DFT results

According to DFT-PBEsol, the MnCo$_2$(010) surface (No. 63) (film 6.3 angstroms in thickness) has a density of states within about 0.2 eV of the Fermi level of 1.542 states/eV per atom, a spin polarisation near the Fermi level of -23.34 % and a largest spin moment on one atom of 1.136 μB.
At the r²SCAN+rVV10 level, La$_3$YPt$_8$ (No. 8) shows a density of states within about 0.4 eV of the Fermi level of 0.462 states/eV per atom.
At the DFT (LDA) level, the CsScS$_2$(11$\bar{2}$0) surface (No. 160) (film 9.6 angstroms in thickness) shows an electron affinity of 2.3 eV.
According to PBEsol+DMFT, the Sc$_3$RhNi$_2$Sn$_3$(10$\bar{1}$0) surface (No. 189) (film 6.3 angstroms in thickness) has a largest lasting moment of a d shell in the paramagnet of 0.036 μB, a largest instantaneous moment of a d shell of 1.164 μB and a mass enhancement of the quasiparticles of 1.065.
According to DFT (r2SCAN), P-site Ge (site 3 of 10) in SrSi$_7$P$_{10}$ (No. 1) (site fraction 1/20) has a lattice constant a of 6.196 Å, a lattice constant b of 8.051 Å, a lattice constant c of 8.261 Å, a mean distance from the doped site to its 3 nearest neighbours of 2.364 Å and a change in volume per atom of 0.943 %.
At the DFT (r2SCAN) level, Zr2Pd3PtSi4 (C222) shows a volume of 16 Å³ per atom.
At the DFT (r2SCAN) level, Sc4HfN4 (R-3m) shows a lowest optical phonon at the zone centre (negative if imaginary) of 99.81 cm⁻¹.
At the optB88-vdW level, the neutral Zr vacancy in ZrPd$_6$Zn (No. 123) (calculated in a cell of 32 atoms) shows a density of states within about 0.4 eV of the Fermi level of 0.778 states/eV per atom.
According to DFT (r2SCAN), a neutral Si-on-Ni antisite (site 1 of 3) in Ca2Ni4AlSi3 (P-4m2) (30-atom cell, from the pure elements) has a defect formation energy of 0.5 eV.
At the DFT (LDA) level, Rh$_3$Ga (No. 59) (remark: doubtful: it includes the strain energy of another functional's geometry) shows an energy of formation of -0.3 eV per atom.
According to DFT-PBEsol, the (11-20) surface of Ni2AgIn2 (P3m1) (8.6 Å film) has a surface energy of 1.2 J/m².
At the hybrid DFT (HSE06) level, a (10$\bar{1}$0)-oriented film of WRu$_5$ (approximately 8 Å in thickness, {11-20}-oriented with respect to the parent hexagonal axes) shows a density of states within about 0.2 eV of the Fermi level of 0.883 states/eV per atom.
At the DFT-PBEsol level, the ordered HfSb$_{0.25}$As$_{0.5}$P$_{0.25}$(11$\bar{2}$0) surface (No. 187) (film 7.5 angstroms in thickness) shows a calculated band gap of 0.0 eV.
According to DFT (r2SCAN), Cu substituting for Pt (site 2 of 3) in Pt5Al (C2/m) (1 in 30) has a lattice constant a of 11.84 Å, a lattice constant b of 2.818 Å, a lattice constant c of 5.543 Å, a mean distance from the doped site to its 12 nearest neighbours of 2.754 Å and a change in volume per atom of -0.493 %.
According to DFT (r2SCAN), the La$_3$FeC$_3$(001) surface (No. 63) (film 5.4 angstroms in thickness) has a density of states within about 0.2 eV of the Fermi level of 0.415 states/eV per atom, a spin polarisation near the Fermi level of 35.34 % and a largest spin moment on one atom of 1.684 μB.
According to DFT-PBEsol, a neutral Ti-on-Hf antisite in HfTi6Sn4 (R-3m) (44-atom cell) has a density of states within about 0.4 eV of the Fermi level of 1.024 states/eV per atom.
According to DFT (r2SCAN), the Tl$_5$BiTe$_4$(110) surface (No. 12) (film 8.8 angstroms in thickness) has a calculated smallest direct gap of 1.313 eV.
At the hybrid DFT (HSE06) level, the (100) surface of Hg3STe2 (Imm2) (11.2 Å film) shows a calculated smallest direct gap of 1.096 eV.
According to r²SCAN+D3(BJ), In-site Pb (site 1 of 4) in ordered In$_{0.5}$Ga$_{0.5}$Se$_{0.875}$Te$_{0.125}$ (No. 6) (12.5% Pb doping) (remark: doubtful) has a net spin moment of the cell of 0.185 μB and a largest spin moment on one atom of 0.033 μB.
According to DFT (r2SCAN), the (001) surface of NaLiTe (Pnma) (8.3 Å film) has an electron affinity of 1.5 eV.
According to DFT-PBEsol, the CdHg$_2$Te$_3$(110) surface (No. 22) (film 9.0 angstroms in thickness) has a density of states within about 0.2 eV of the Fermi level of 0.212 states/eV per atom.
At the DFT (LDA) level, the (100) surface of Co7Cu (Imm2) (3.7 Å film) (remark: doubtful) shows a spin polarisation near the Fermi level of -74.21 %.
At the optB86b-vdW level, Al-site Ni (site 1 of 6) in ordered Ta$_{0.25}$Nb$_{0.75}$Al$_3$ (No. 10) (site fraction 1/24) shows a density of states within about 0.4 eV of the Fermi level of 0.373 states/eV per atom, a spin polarisation near the Fermi level of -7.00 %, a net spin moment of the cell of 0.715 μB and a largest spin moment on one atom of 0.341 μB.
According to r²SCAN+D3(BJ)-ATM, the ordered Mg$_{0.5}$Zn$_{0.5}$S(010) surface (No. 62) (film 9.1 angstroms in thickness) (remark: doubtful: it includes the strain energy of another functional's geometry) has a surface energy of 0.8 J/m².
According to optPBE-vdW, a (100)-oriented film of Rh$_5$Ge$_3$ (about 14 Å thick, with palladium in place of the outermost rhodium) has a density of states within about 0.2 eV of the Fermi level of 0.588 states/eV per atom.
According to MS-B86bl, VPd$_{12}$ (No. 204) has a density of states within about 0.4 eV of the Fermi level of 1.214 states/eV per atom.
At the DFT-PBEsol level, W-site Pt in tetragonal WO$_3$ (No. 129) (site fraction 1/8) (remark: doubtful: the cell isn't fully relaxed) shows a net spin moment of the cell of 1.788 μB and a largest spin moment on one atom of 0.443 μB.
According to DFT-PBEsol, the neutral Au vacancy in CaAu (No. 63) (calculated in a cell of 24 atoms) has a density of states within about 0.4 eV of the Fermi level of 0.539 states/eV per atom.
According to hybrid DFT (HSE06), the (010) surface of Ga2AsSb (Pmn21) (16.7 Å film) has a mean distance to the nearest neighbour of 2.506 Å, a distance between the film's outermost nuclei of 15.18 Å and a shortest distance between two atoms of 2.436 Å.
According to SOGGA, In-site Hg in Y$_5$Ag$_2$In (No. 140) (site fraction 1/4) has a density of states within about 0.4 eV of the Fermi level of 1.283 states/eV per atom.
At the DFT (r2SCAN) level, TaMo7Ga4C4 (P-6m2) (middle pair) shows a density of states within about 0.4 eV of the Fermi level of 0.549 states/eV per atom and an interaction energy of the pair (negative for attraction) of -0.072 eV.
At the PET-OMat-S (machine-learned potential) level, Fe$_2$PtNi (No. 166) shows a volume of 13 Å³ per atom.